Computed values

With r2SCAN+U, we obtain for K2BaPuBr8 (P2/m) a formation energy of -1.92 eV/atom.